Relaxed structures from a DFT study of these cases:
- an O vacancy with added NH near the interface of amorphous HfO2 on amorphous Al2O3
- an O vacancy near the interface of amorphous HfO2 on amorphous Al2O3

They can include metastable forms and reference structures, such as a clean host or a free molecule. Learned potentials proposed many of the starting structures, and made any amorphous part.

A periodic cell (Al52HHf40NO157, charge +1, net moment 1 μB), relaxed in r2SCAN:
251
Lattice="11 0 0 0 11 0 0 0 23.3476" pbc="T T T"
Al 3.319 7.158 0.016
O 0.773 4.512 0.152
Hf 0.069 6.548 0.23
Hf 4.717 2.3 0.436
Hf 1.207 9.484 0.352
O 9.692 3.077 0.517
O 3.767 5.454 0.536
O 2.438 0.153 0.561
O 7.136 7.273 0.617
Hf 8.194 1.836 0.815
Hf 4.537 9.99 0.972
Hf 8.103 8.942 1.11
O 1.769 7.585 1.165
O 10.096 8.233 1.164
O 4.438 7.831 1.323
O 8.615 10.975 1.493
O 7.499 4.99 1.574
O 0.997 1.923 1.684
Hf 5.374 5.822 1.833
O 6.335 9.824 1.808
O 5.091 3.764 1.943
O 4.431 1.167 2.017
O 10.219 5.661 2.032
Hf 0.091 3.762 2.138
O 0.946 9.79 2.391
O 7.093 1.771 2.631
O 3.497 9.941 2.682
Hf 2.357 0.706 2.76
O 1.678 4.383 3.016
Hf 2.92 8.005 3.053
Hf 10.709 8.238 3.161
O 8.454 9.009 3.187
Hf 8.444 5.254 3.312
O 3.944 6.296 3.334
Hf 7.382 10.886 3.369
O 9.555 3.476 3.529
O 6.619 6.458 3.501
Hf 5.271 2.631 3.643
O 1.242 7.091 3.686
O 3.453 1.836 4.123
O 9.431 6.932 4.219
O 7.087 3.972 4.337
O 1.235 0.836 4.436
O 8.966 0.54 4.486
O 4.483 4.23 4.572
Hf 2.564 5.195 4.569
Hf 7.465 7.927 4.74
O 6.382 9.744 4.762
Hf 8.388 2.496 5.023
O 3.179 8.483 4.971
O 10.787 9.1 4.984
O 6.441 1.547 5.121
Hf 10.752 0.063 5.47
O 1.863 3.537 5.551
Hf 5.692 5.554 5.574
O 7.731 6.04 5.777
O 5.732 7.57 5.842
O 4.126 0.228 6.032
Hf 4.605 9.262 6.013
Hf 2.595 1.636 6.067
O 1.291 6.067 6.058
O 10.266 2.063 6.185
O 10.015 5.088 6.172
Hf 10.453 7.173 6.158
O 8.587 8.551 6.273
O 3.792 5.8 6.485
O 1.393 0.013 6.831
O 4.279 2.768 6.88
O 8.092 3.161 6.895
Hf 0.625 4.146 7.006
Hf 5.624 1.208 7.103
O 0.839 8.182 7.38
O 9.879 10.604 7.416
O 7.71 0.797 7.459
O 6.237 4.998 7.478
Hf 8.34 5.086 7.477
Hf 2.542 6.944 7.647
Hf 7.891 9.815 7.594
O 5.846 10.116 7.668
O 1.561 2.445 7.828
O 3.651 8.708 7.835
O 9.504 6.839 7.969
Hf 9.388 1.769 8.058
O 10.034 3.823 8.439
O 1.444 5.363 8.425
Hf 0.649 9.952 8.36
Hf 4.77 4.022 8.464
O 3.802 0.804 8.615
O 5.918 2.327 8.795
O 4.049 5.926 9.226
O 10.957 0.819 9.373
O 8.375 9.254 9.396
Hf 4.264 9.98 9.395
Hf 2.183 1.671 9.599
O 3.17 3.524 9.662
O 8.143 5.409 9.66
O 2.104 10.365 9.754
Hf 9.474 7.425 9.907
O 8.805 2.189 9.977
O 2.236 7.341 9.973
O 5.751 8.492 9.953
O 10.986 8.711 9.967
Hf 2.192 5.238 10.292
O 5.858 10.997 10.398
O 0.815 3.745 10.534
Hf 9.699 3.992 10.462
O 5.668 4.051 10.467
Hf 5.591 1.966 10.796
Hf 4.447 7.192 10.802
Al 6.901 5.146 10.951
O 10.479 5.997 10.984
Hf 7.183 9.581 11.084
O 3.723 1.536 11.221
O 3.643 9.024 11.24
Hf 10.177 0.8 11.299
Hf 1.542 8.93 11.401
O 8.349 7.817 11.514
O 1.276 1.432 11.592
O 8.257 0.214 11.78
O 6.154 6.51 11.787
O 3.227 5.952 11.99
O 10.16 2.708 12.056
N 8.089 4.278 12.08
O 10.97 10.109 12.128
Al 0.89 3.149 12.227
H 7.589 3.408 12.27
O 6.48 2.039 12.642
Al 2.762 1.211 12.711
Al 10.772 6.25 12.75
O 1.121 7.436 12.799
Al 7.403 7.19 12.993
O 6.761 9.025 12.982
O 0.678 4.756 13.063
O 2.124 10.452 13.19
Al 8.122 1.271 13.344
O 2.258 2.894 13.355
O 9.124 6.277 13.529
O 4.241 0.638 13.643
Al 2.781 6.594 13.62
O 9.843 0.756 13.663
O 6.771 4.924 13.871
Al 0.347 10.684 13.887
O 3.52 8.204 13.993
Al 8.461 4.573 14.068
Al 5.633 1.533 14.163
O 8.617 2.794 14.304
Al 3.566 10.017 14.255
O 7.011 0.428 14.494
O 4.405 5.912 14.459
Al 1.545 4.079 14.673
Al 6.826 9.654 14.655
O 6.757 7.358 14.779
O 0.863 1.214 14.891
Al 10.219 2.12 14.927
Al 5.482 4.675 15.031
Al 4.878 7.569 15.043
O 1.978 5.827 15.059
O 10.831 9.648 15.216
O 5.306 2.887 15.265
O 10.827 3.833 15.316
O 5.16 9.495 15.293
O 8.239 9.19 15.621
O 3.021 10.776 15.764
O 8.478 5.227 15.85
Al 8.225 7.337 15.932
Al 2.196 1.333 16.045
O 2.419 3.187 15.983
O 10.003 7.099 16.217
O 9.644 1.207 16.325
Al 9.332 10.412 16.366
Al 10.277 5.204 16.46
Al 0.086 8.469 16.506
O 4.314 7.36 16.709
O 5.875 4.885 16.849
Al 2.312 6.266 16.805
Al 4.357 10.337 16.963
O 5.269 0.806 17.096
Al 5.526 2.476 17.062
O 1.652 7.93 17.143
O 7.275 2.859 17.338
Al 7.65 4.658 17.336
O 0.767 5.506 17.348
O 7.368 7.204 17.51
Al 8.513 1.647 17.574
O 10.367 9.701 17.641
O 8.025 10.968 17.628
O 2.494 1.546 17.75
Al 2.572 3.386 17.776
Al 5.625 7.67 17.837
O 3.22 5.184 17.897
O 9.647 4.381 17.964
O 5.56 9.402 18.021
O 3.003 10.082 18.2
O 4.44 3.172 18.383
Al 4.932 4.996 18.433
Al 2.155 8.666 18.677
Al 6.934 10.226 18.747
O 1.212 3.544 18.954
Al 0.199 5.035 19.027
O 9.141 2.056 19.138
O 7.648 5.127 19.067
O 5.355 6.597 19.181
Al 10.724 10.38 19.243
Al 2.71 0.511 19.253
Al 8.023 6.968 19.292
O 9.742 6.898 19.522
O 0.884 0.638 19.569
Al 8.859 3.846 19.594
O 7.665 8.84 19.558
O 0.718 8.994 19.673
O 3.096 7.922 19.936
O 1.144 6.261 19.953
O 6.728 0.439 20.096
Al 1.038 2.312 20.209
O 2.791 1.996 20.287
O 5.392 4.44 20.255
Al 4.017 3.218 20.374
O 9.473 10.781 20.395
Al 8.293 1.289 20.545
Al 0.035 7.564 20.452
O 3.809 10.648 20.545
O 10.309 4.229 20.553
Al 2.714 6.311 20.771
O 7.886 3.062 20.89
Al 5.732 6.089 20.991
O 7.291 6.955 21.041
O 3.021 4.535 21.121
Al 4 8.896 21.148
Al 5.308 0.319 21.263
Al 7.267 8.695 21.268
O 5.102 2.252 21.419
O 5.685 9.377 21.569
Al 6.415 3.495 21.652
O 4.341 6.973 21.724
O 0.507 2.409 21.918
Al 9.571 10.625 22.142
O 0.093 8.096 22.169
O 8.501 1.006 22.32
Al 10.397 3.866 22.352
O 6.377 5.097 22.435
O 1.955 6.345 22.417
O 8.424 9.305 22.459
O 9.459 5.541 22.726
O 3.124 8.97 22.78
Al 2.528 4.563 22.895
O 0.101 10.954 22.909
O 5.187 0.405 23.042
O 2.844 2.799 23.237
Al 1.368 1.544 23.291
O 6.652 2.725 23.307
Al 7.785 5.75 23.307

A periodic cell (Al52HHf40NO157, charge +1, net moment 1 μB), relaxed in r2SCAN:
251
Lattice="11 0 0 0 11 0 0 0 23.3476" pbc="T T T"
Al 7.788 5.735 -0.001
Al 3.314 7.158 0.042
O 0.761 4.511 0.158
Hf 0.06 6.55 0.251
Hf 1.198 9.494 0.344
Hf 4.701 2.289 0.448
O 2.43 0.164 0.542
O 9.679 3.085 0.526
O 3.763 5.449 0.549
O 7.117 7.255 0.639
Hf 8.178 1.844 0.823
Hf 4.523 9.989 0.984
Hf 8.076 8.939 1.095
O 1.739 7.601 1.205
O 10.059 8.225 1.152
O 4.427 7.821 1.346
O 8.593 10.978 1.475
O 7.499 4.978 1.606
O 0.986 1.932 1.678
Hf 5.388 5.809 1.838
O 6.321 9.813 1.807
O 4.432 1.127 2.011
O 5.081 3.744 1.958
O 10.215 5.653 2.035
Hf 0.074 3.76 2.141
O 0.888 9.859 2.358
O 7.089 1.768 2.648
Hf 2.344 0.7 2.737
O 3.449 9.921 2.679
O 1.677 4.405 2.999
Hf 2.924 7.987 3.097
Hf 10.696 8.295 3.131
O 8.457 9.029 3.17
O 3.947 6.278 3.349
Hf 8.457 5.27 3.358
Hf 7.373 10.876 3.368
O 9.547 3.475 3.528
O 6.605 6.46 3.494
Hf 5.29 2.607 3.664
O 1.209 7.145 3.742
O 3.474 1.797 4.112
O 9.454 6.973 4.181
O 7.075 3.958 4.338
O 1.249 0.823 4.418
O 8.959 0.514 4.482
Hf 2.607 5.126 4.549
O 4.504 4.219 4.575
Hf 7.497 7.942 4.734
O 6.342 9.726 4.717
Hf 8.391 2.473 5.012
O 3.243 8.453 5.006
O 10.803 9.113 4.979
O 6.448 1.535 5.162
Hf 10.762 0.07 5.462
O 1.885 3.492 5.51
Hf 5.778 5.543 5.524
O 7.814 6.013 5.655
O 5.776 7.541 5.872
Hf 2.605 1.586 6.035
Hf 4.667 9.262 6.041
O 4.157 0.223 6.113
O 10.303 2.035 6.128
O 10.154 5.11 6.097
O 1.454 6.053 6.079
Hf 10.64 7.183 6.071
O 8.561 8.633 6.232
O 3.912 5.617 6.663
O 4.282 2.744 6.807
O 1.412 10.99 6.81
O 8.182 3.172 6.861
Hf 0.723 4.145 7.004
Hf 5.635 1.246 7.215
O 0.992 8.194 7.342
O 6.367 4.98 7.405
Hf 8.479 5.114 7.406
O 9.906 10.627 7.42
O 7.715 0.844 7.549
Hf 7.926 9.849 7.604
Hf 2.626 6.955 7.72
O 5.892 10.123 7.694
O 1.641 2.42 7.805
O 9.646 6.954 7.824
O 3.756 8.684 7.884
Hf 9.457 1.775 8.025
Hf 4.698 4.168 8.202
O 10.143 3.794 8.352
O 1.576 5.308 8.445
Hf 0.669 9.934 8.359
O 3.963 0.864 8.733
O 5.931 2.609 8.821
O 4.177 5.906 9.305
O 0.042 0.826 9.361
O 8.392 9.234 9.39
O 8.44 5.49 9.454
Hf 4.316 9.985 9.46
Hf 2.161 1.662 9.634
O 3.336 3.444 9.612
O 2.142 10.37 9.715
Hf 9.43 7.349 9.849
O 8.94 2.178 9.934
O 2.301 7.282 9.947
O 0.024 8.649 9.912
O 5.795 8.501 10.049
Hf 2.353 5.162 10.305
O 5.876 0.033 10.439
Hf 9.727 4.082 10.357
O 0.953 3.702 10.523
Hf 5.35 2.063 10.712
Hf 4.513 7.197 10.87
O 10.517 5.997 10.981
Hf 7.241 9.661 11.08
O 5.279 4.001 11.182
Hf 10.175 0.897 11.275
O 3.575 1.406 11.252
O 3.621 9.003 11.255
Hf 1.502 8.903 11.377
O 8.398 7.868 11.519
H 7.752 3.247 11.631
O 1.199 1.429 11.665
N 7.982 4.244 11.655
O 8.271 0.284 11.758
O 10.146 2.828 12.046
O 3.223 5.98 12.03
O 6.093 6.572 12.102
O 10.946 10.116 12.077
Al 0.882 3.179 12.236
Al 6.291 4.831 12.244
O 6.408 2 12.599
Al 10.751 6.217 12.731
Al 2.682 1.179 12.772
O 1.078 7.444 12.821
Al 7.478 7.359 12.982
O 6.855 9.127 13.02
O 0.711 4.779 13.085
O 2.08 10.419 13.235
Al 8.058 1.314 13.292
O 2.24 2.896 13.384
O 9.042 6.122 13.461
O 9.814 0.794 13.633
Al 2.717 6.609 13.635
O 4.191 0.633 13.677
Al 0.292 10.675 13.846
O 6.624 4.604 13.961
O 3.52 8.184 14.014
Al 5.582 1.564 14.125
O 8.607 2.835 14.222
Al 8.375 4.574 14.227
Al 3.544 10.005 14.282
O 6.988 0.51 14.536
O 4.39 5.852 14.486
Al 1.516 4.093 14.685
Al 6.804 9.752 14.682
O 6.787 7.303 14.758
O 0.839 1.202 14.89
Al 10.2 2.13 14.89
Al 4.891 7.529 15.027
O 1.95 5.841 15.089
Al 5.359 4.598 15.195
O 10.766 9.657 15.198
O 10.781 3.852 15.322
O 5.158 9.487 15.304
O 5.21 2.791 15.394
O 8.181 9.221 15.664
O 3.036 10.791 15.801
O 8.417 5.218 15.903
O 2.363 3.196 16.004
Al 8.169 7.386 15.975
Al 2.166 1.335 16.052
O 9.951 7.108 16.19
O 9.601 1.245 16.3
Al 9.306 10.442 16.372
Al 10.245 5.21 16.484
Al 0.05 8.479 16.491
O 4.287 7.33 16.691
Al 2.285 6.274 16.823
O 5.84 4.897 16.921
Al 4.322 10.305 17.02
O 1.614 7.94 17.147
Al 5.501 2.38 17.171
O 5.308 0.708 17.365
O 7.238 2.86 17.384
Al 7.61 4.67 17.407
O 0.723 5.532 17.374
O 7.328 7.181 17.534
Al 8.511 1.673 17.59
O 10.352 9.718 17.631
O 8.021 10.995 17.645
O 2.49 1.545 17.756
Al 2.536 3.382 17.794
Al 5.575 7.621 17.847
O 3.183 5.171 17.907
O 9.599 4.393 17.982
O 5.506 9.336 18.042
O 2.951 10.072 18.223
O 4.405 3.16 18.425
Al 4.882 4.974 18.487
Al 2.103 8.661 18.698
Al 6.845 10.276 18.706
O 1.168 3.542 18.957
Al 0.17 5.046 19.052
O 7.622 5.143 19.125
O 9.141 2.068 19.157
O 5.294 6.579 19.204
Al 10.687 10.384 19.247
Al 2.683 0.51 19.268
Al 7.999 7 19.312
O 9.718 6.912 19.529
O 7.632 8.886 19.525
O 0.852 0.64 19.56
Al 8.833 3.855 19.627
O 0.671 8.997 19.685
O 1.116 6.266 19.981
O 3.055 7.927 19.956
O 6.7 0.447 20.11
Al 0.995 2.308 20.212
O 2.748 1.996 20.303
O 5.356 4.436 20.291
Al 3.975 3.212 20.414
O 9.449 10.789 20.407
Al 0.004 7.57 20.475
Al 8.27 1.287 20.551
O 10.285 4.244 20.57
O 3.778 10.653 20.557
Al 2.691 6.32 20.799
O 7.85 3.054 20.893
Al 5.72 6.098 21.009
O 7.255 7.001 21.03
O 2.983 4.54 21.136
Al 7.243 8.742 21.235
Al 3.975 8.898 21.158
Al 5.283 0.319 21.273
O 5.07 2.251 21.444
O 5.656 9.386 21.567
Al 6.39 3.498 21.667
O 4.32 6.974 21.737
O 0.48 2.415 21.922
O 0.088 8.102 22.185
Al 9.55 10.638 22.154
O 8.487 1.022 22.327
Al 10.385 3.874 22.366
O 6.39 5.108 22.44
O 1.944 6.354 22.45
O 8.397 9.316 22.45
O 9.45 5.548 22.736
O 3.115 8.965 22.799
Al 2.515 4.565 22.916
O 0.091 10.962 22.901
O 5.184 0.398 23.05
O 2.831 2.801 23.243
Al 1.352 1.55 23.286
O 6.633 2.73 23.319

A periodic cell (Al52HHf40NO157, charge +1, net moment 1 μB), relaxed in r2SCAN:
251
Lattice="11 0 0 0 11 0 0 0 23.3476" pbc="T T T"
Al 3.313 7.151 0.032
O 0.757 4.509 0.153
Hf 0.059 6.545 0.23
Hf 1.191 9.485 0.342
Hf 4.697 2.301 0.45
O 2.425 0.157 0.548
O 9.676 3.086 0.525
O 3.757 5.445 0.548
O 7.103 7.251 0.648
Hf 8.175 1.848 0.835
Hf 4.508 9.987 0.971
O 10.05 8.221 1.139
Hf 8.068 8.932 1.089
O 1.73 7.589 1.199
O 4.415 7.817 1.346
O 8.575 10.975 1.486
O 7.503 4.977 1.598
O 0.977 1.928 1.677
Hf 5.382 5.815 1.836
O 6.304 9.807 1.802
O 4.419 1.15 2.021
O 5.077 3.756 1.965
O 10.228 5.672 2.041
Hf 0.067 3.762 2.135
O 0.891 9.819 2.364
Hf 2.331 0.696 2.74
O 7.088 1.769 2.679
O 3.452 9.924 2.675
O 1.67 4.379 3.011
Hf 2.918 7.984 3.081
Hf 10.701 8.223 3.11
O 8.432 9.006 3.165
Hf 8.437 5.262 3.349
O 3.938 6.275 3.354
Hf 7.354 10.856 3.351
O 9.527 3.47 3.516
O 6.597 6.454 3.496
Hf 5.255 2.613 3.663
O 1.226 7.095 3.726
O 3.444 1.796 4.124
O 9.431 6.953 4.189
O 7.05 3.971 4.332
O 1.208 0.838 4.405
O 8.916 0.503 4.492
O 4.473 4.216 4.599
Hf 2.573 5.142 4.554
Hf 7.47 7.931 4.735
O 6.342 9.733 4.75
O 10.797 9.09 4.941
Hf 8.342 2.474 4.993
O 3.211 8.467 4.992
O 6.388 1.568 5.187
Hf 10.729 0.039 5.428
O 1.853 3.499 5.53
Hf 5.749 5.534 5.558
O 7.775 6.02 5.7
O 5.736 7.539 5.863
Hf 2.562 1.593 6.038
Hf 4.628 9.257 6.042
O 4.111 0.221 6.11
O 10.244 2.027 6.129
O 10.116 5.11 6.12
O 1.409 6.079 6.084
Hf 10.573 7.189 6.081
O 8.568 8.606 6.223
O 3.884 5.621 6.692
O 1.365 0.002 6.792
O 8.147 3.197 6.832
O 4.216 2.753 6.866
Hf 0.675 4.134 7.017
Hf 5.583 1.243 7.195
Hf 8.45 5.115 7.443
O 0.921 8.226 7.353
O 9.87 10.624 7.369
O 7.678 0.858 7.54
O 6.325 4.977 7.454
Hf 7.891 9.86 7.556
Hf 2.542 6.952 7.72
O 5.848 10.123 7.699
O 1.577 2.387 7.839
O 9.618 6.941 7.835
O 3.703 8.673 7.877
Hf 9.433 1.8 7.986
Hf 4.64 4.204 8.252
Hf 0.616 9.963 8.347
O 10.129 3.771 8.394
O 1.601 5.236 8.408
O 3.898 0.832 8.74
O 5.891 2.574 8.812
H 7.447 2.739 9.282
O 4.083 5.986 9.319
O 8.334 9.247 9.336
O 10.794 0.855 9.394
Hf 4.292 9.934 9.446
O 8.381 5.527 9.488
Hf 2.214 1.709 9.647
O 8.333 2.553 9.695
O 3.275 3.511 9.66
O 2.082 10.375 9.742
Hf 9.387 7.367 9.842
O 1.97 7.241 9.866
O 10.9 8.802 9.939
O 5.807 8.481 10.038
Hf 2.225 5.216 10.336
O 5.83 0.027 10.453
Hf 9.625 4.125 10.461
O 0.859 3.746 10.579
Hf 5.452 2.077 10.774
Hf 4.692 7.068 10.916
O 5.522 4.083 10.972
O 10.501 6.062 10.982
O 3.602 8.832 11.149
Hf 7.223 9.665 11.06
O 3.636 1.552 11.284
Hf 1.518 8.734 11.294
Hf 10.321 0.539 11.359
O 8.374 7.917 11.482
O 1.243 1.375 11.629
O 8.33 0.28 11.682
O 10.019 2.547 11.793
O 3.236 5.997 11.996
N 8.386 4.511 12.125
O 6.223 6.496 12.11
Al 0.735 3.086 12.226
Al 6.536 4.722 12.188
O 0.06 9.927 12.263
O 6.522 2.117 12.578
Al 2.741 1.213 12.783
Al 10.707 6.235 12.766
O 1.135 7.353 12.814
Al 7.541 7.39 13.007
O 6.857 9.138 13.002
O 0.473 4.671 13.113
Al 8.213 1.404 13.202
O 2.175 10.519 13.324
O 2.135 2.881 13.374
O 4.316 0.678 13.629
O 9.95 0.763 13.619
O 9.075 6.432 13.6
Al 2.778 6.623 13.645
O 6.605 4.541 13.965
O 3.581 8.22 13.993
Al 0.42 10.642 13.979
Al 5.706 1.603 14.113
Al 8.41 4.56 14.065
O 8.723 2.81 14.253
Al 3.652 10.062 14.293
O 7.106 0.534 14.443
O 4.387 5.864 14.479
Al 1.495 4.069 14.69
Al 6.867 9.786 14.658
O 6.774 7.304 14.75
O 0.874 1.172 15.015
Al 10.254 2.092 14.973
Al 4.935 7.542 15.016
O 1.946 5.822 15.05
Al 5.361 4.591 15.181
O 5.226 9.53 15.302
O 10.829 9.62 15.275
O 5.244 2.759 15.417
O 10.851 3.78 15.43
O 8.228 9.196 15.625
O 8.46 5.185 15.829
O 3.163 10.87 15.809
Al 8.216 7.325 15.901
O 2.445 3.214 15.994
Al 2.243 1.367 16.084
O 9.619 1.187 16.333
O 9.981 7.073 16.25
Al 9.322 10.395 16.407
Al 10.27 5.186 16.48
Al 0.061 8.436 16.559
O 4.31 7.336 16.668
Al 2.314 6.263 16.804
O 5.857 4.898 16.904
Al 4.368 10.321 17.048
Al 5.534 2.37 17.193
O 1.647 7.921 17.166
O 7.268 2.86 17.376
Al 7.638 4.677 17.354
O 0.766 5.509 17.365
O 5.384 0.694 17.485
O 7.363 7.165 17.49
Al 8.515 1.648 17.594
O 8.022 10.97 17.646
O 10.342 9.672 17.684
O 2.546 1.574 17.783
Al 2.569 3.411 17.792
Al 5.614 7.606 17.814
O 3.223 5.184 17.91
O 9.625 4.405 17.987
O 5.504 9.312 18.044
O 2.96 10.087 18.215
O 4.44 3.168 18.438
Al 4.929 4.977 18.485
Al 2.137 8.664 18.701
Al 6.811 10.302 18.697
O 1.204 3.545 18.966
Al 0.192 5.036 19.04
O 7.627 5.139 19.091
O 9.138 2.067 19.159
O 5.335 6.586 19.194
Al 2.703 0.516 19.276
Al 8.001 7.007 19.286
Al 10.707 10.381 19.267
O 9.716 6.944 19.535
O 7.604 8.89 19.512
O 0.868 0.648 19.552
Al 8.836 3.861 19.612
O 0.714 9.006 19.706
O 1.121 6.267 19.974
O 3.083 7.918 19.953
O 6.714 0.446 20.136
Al 1.016 2.31 20.214
O 2.766 1.99 20.331
O 5.372 4.444 20.3
Al 3.992 3.213 20.41
O 9.466 10.794 20.421
Al 0.016 7.577 20.467
Al 8.28 1.292 20.561
O 10.294 4.244 20.561
O 3.799 10.646 20.556
Al 2.699 6.314 20.787
O 7.87 3.067 20.906
Al 5.734 6.105 21.006
O 7.272 6.998 21.031
O 2.993 4.538 21.133
Al 7.247 8.744 21.223
Al 3.991 8.891 21.16
Al 5.294 0.322 21.285
O 5.084 2.258 21.451
O 5.664 9.385 21.6
Al 6.401 3.504 21.671
O 4.33 6.973 21.74
O 0.478 2.41 21.92
O 0.095 8.106 22.183
Al 9.548 10.639 22.164
O 8.488 1.025 22.342
Al 10.379 3.867 22.354
O 6.386 5.111 22.448
O 1.946 6.35 22.438
O 8.398 9.314 22.449
O 9.447 5.544 22.734
O 3.112 8.961 22.797
Al 2.513 4.562 22.908
O 0.087 10.963 22.916
O 5.176 0.41 23.061
O 2.825 2.799 23.246
Al 1.348 1.545 23.285
O 6.635 2.736 23.332
Al 7.785 5.742 23.338
